Computed values

formula & space group & method & single-crystal elastic constant C33 [GPa] \\
\hline
B2 YMg & Pm-3m, #221 & vdW-DF-cx & 51.3 \\